{"formula": "amorphous SiO₂ surface bearing 4.1 OH groups per nm²", "case": "reaction [C4H10O3P]* + Mo(cht)(CO)3 → [C4H10O3P]Mo(cht)(CO)2* + CO (Mo(cht)(CO)3 = tricarbonyl(cycloheptatriene)molybdenum) at a full inhibitor layer of butylphosphonic acid (bound by BuPO3H2 + OH* → PC4H10O3* + H2O; 3.4 per nm²), less one molecule per cell,, 1.45 nm² supercell, gas pressure 10 Pa", "xc": "transition-state theory on r2SCAN+rVV10", "remark": "not checked against measurements; an unconfirmed saddle; one patch of a glass that a learned potential made; the separated products may be too high; the slab has a lower form; with estimated vibrations", "log10 of the site-normalized net reaction rate in s⁻¹ at 150 °C, with competing channels neglected": -9.1, "log10 of the site-normalized net reaction rate in s⁻¹ at 250 °C, with competing channels neglected": -7.5, "log10 of the site-normalized net reaction rate in s⁻¹ at 350 °C, with competing channels neglected": -6.4}
{"formula": "5-layer stack of MoS2 in AbA CaC AbA BcB CaC stacking", "case": "anion positions in capital letters, lowest atomic plane first", "xc": "rev-vdW-DF2", "remark": "not checked against measurements", "VBM relative to the vacuum level above [eV]": -5.622, "E_CBM w.r.t. the vacuum above the top surface [eV]": -4.706}